clean (0001) face of Al2O3 in the alpha phase, Cl atom (bonded to Al of the surface) of reacted SiH3Cl (split into SiH3 (on O) and Cl (on Al)), coverage = 0.73/nm2
functional: PBEsol ΔSCF on r2SCAN+rVV10 geometries
remark: not checked against measurements; other products may be lower
core-level Cl 2p3/2 binding-energy shift (relative to Cl bonded to Si in gaseous SiH3Cl): -3.31 eV

bare Ru(0001) slab, Cl atom (bonded to Si, and to Ru of the surface; one of 2 alike) of intact adsorbed Si(nPr)Cl3, coverage = 0.99/nm2
functional: PBEsol ΔSCF on r2SCAN+rVV10 geometries
remark: not checked against measurements; at best metastable, as a reacted form is lower
core-level Cl 2p3/2 binding-energy shift (relative to Cl bonded to Si in gaseous Si(nPr)Cl3, after adding the adsorbate-free surface's work function): -0.72 eV

Ir(111) with a quarter monolayer of O adsorbed at fcc hollows in a (2×2) pattern, Cl atom (in Cl4Ta; bonded to Ta, and to Ir of the surface; Cl-Ta 2.79 Å, Cl-surface Ir 2.37 Å) of reacted TaCl5 (split into Cl4Ta (on Ir and O) and Cl (on Ir)), coverage = 0.98/nm2
functional: PBEsol ΔSCF on r2SCAN+rVV10 geometries
remark: not checked against measurements; other products may be lower
core-level Cl 2p3/2 binding-energy shift (relative to Cl bonded to Ta in gaseous TaCl5, the mean over its unlike such atoms, after adding the adsorbate-free surface's work function): -2.50 eV

amorphous InGaZnO4 with 6.9 OH per nm², Cl atom (in Cl3HOTa; bonded to Ta) of the adsorbed product of the step O-TaCl4* + H2O → O-TaCl3(OH)* + HCl (earlier: TaCl5 binds at O-H and loses Cl as HCl), coverage 0.86 per nm²
functional: HSE06 ΔSCF on r2SCAN+rVV10 geometries
remark: not checked against measurements; one small patch, and a learned potential made the glass; the surface is metastable, as it has a lower form; the product may have lower forms
core-level Cl 2p3/2 binding-energy shift (relative to Cl bonded to Ta in gaseous TaCl5, the mean over its unlike such atoms): -1.88 eV

adsorbate-free Si(100) with buckled Si-Si dimers in a p(2×2) arrangement, Cl atom (bonded to Si of the surface) of reacted SiH3Cl (split into SiH3 (on Si) and Cl (on Si)), coverage = 0.85/nm2
functional: r2SCAN ΔSCF on r2SCAN+rVV10 geometries
remark: not checked against measurements; other products may be lower
core-level Cl 2p3/2 binding-energy shift (relative to Cl bonded to Si in gaseous SiH3Cl): -2.24 eV
initial-state part of the Cl 2p3/2 shift (relative to Cl bonded to Si in gaseous SiH3Cl): 0.16 eV
final-state (screening) part of the Cl 2p3/2 shift (relative to Cl bonded to Si in gaseous SiH3Cl): -2.40 eV

bare RuAl(110), Cl atom (bonded to Mo) of intact adsorbed MoOCl4, coverage 1.00 per nm²
functional: RPBE ΔSCF on r2SCAN+rVV10 geometries
remark: not checked against measurements; at best metastable, as a reacted form is lower; a charge-transfer final state, so the main line may lie higher
core-level Cl 2p3/2 binding-energy shift (relative to Cl bonded to Mo in gaseous MoOCl4, after adding the adsorbate-free surface's work function): -3.29 eV

hydroxylated m-HfO2(-111) with terminal and bridging OH coverages of 2.3 and 2.3 nm⁻², Cl atom (bonded to Ta; Cl-Ta 2.32 Å; one of 2 alike) of intact adsorbed TaCl5, coverage = 0.76/nm2
functional: r2SCAN ΔSCF on r2SCAN+rVV10 geometries
remark: not checked against measurements; a bond of the surface opens
core-level Cl 2p3/2 binding-energy shift (relative to Cl bonded to Ta in gaseous TaCl5, 2.32 Å from its heavy neighbour): -1.47 eV
initial-state part of the Cl 2p3/2 shift (relative to Cl bonded to Ta in gaseous TaCl5, 2.32 Å from its heavy neighbour): -0.42 eV
final-state (screening) part of the Cl 2p3/2 shift (relative to Cl bonded to Ta in gaseous TaCl5, 2.32 Å from its heavy neighbour): -1.05 eV

α-cristobalite SiO2 (101) with silanol number αOH = 4.9 nm⁻² (single silanols), Cl atom (in CHCl3MoO2; bonded to Mo; Cl-Mo 2.26 Å) of the adsorbed product of the step O-MoCl4* + HCOOH → O-MoCl3(O2CH)* + HCl (earlier: MoCl5 binds at O-H and loses Cl as HCl), coverage = 0.61/nm2
functional: PBEsol ΔSCF on r2SCAN+rVV10 geometries
remark: not checked against measurements; the product may have lower forms
core-level Cl 2p3/2 binding-energy shift (relative to Cl bonded to H in gaseous HCl): -2.14 eV

bare Cu(111), Cl atom (bonded to B, and to Cu of the surface) of intact adsorbed BCl2, coverage 1.14 per nm²
functional: PBEsol ΔSCF on r2SCAN+rVV10 geometries
remark: not checked against measurements
core-level Cl 2p3/2 binding-energy shift (relative to Cl bonded to H in gaseous HCl, after adding the adsorbate-free surface's work function): -3.39 eV

β-Si3N4(0001) (6.0 NH2/nm², 6.0 NH/nm²), Cl atom (in CH3AlCl; bonded to Al; accepting 3 H bonds from N) of the adsorbed product of the step N-H* + AlMe2Cl → N-AlMeCl* + CH4, coverage = 0.67/nm2
functional: HSE06 ΔSCF on r2SCAN+rVV10 geometries
remark: not checked against measurements; the product may have lower forms
core-level Cl 2p3/2 binding-energy shift (relative to Cl bonded to Al in gaseous AlMe2Cl): -2.73 eV

Mo(110), with half a layer of O in threefold hollows (2×1), Cl atom (bonded to Ta; Cl-Ta 2.30 Å) of intact adsorbed TaCl5, coverage 0.89 per nm²
functional: r2SCAN ΔSCF on r2SCAN+rVV10 geometries
remark: not checked against measurements; at best metastable, as a reacted form is lower; a charge-transfer final state, so the main line may lie higher
core-level Cl 2p3/2 binding-energy shift (relative to Cl bonded to Ta in gaseous TaCl5, 2.27 Å from its heavy neighbour, after adding the adsorbate-free surface's work function): -2.42 eV
final-state (screening) part of the Cl 2p3/2 shift (relative to Cl bonded to Ta in gaseous TaCl5, 2.27 Å from its heavy neighbour, after adding the adsorbate-free surface's work function): -2.07 eV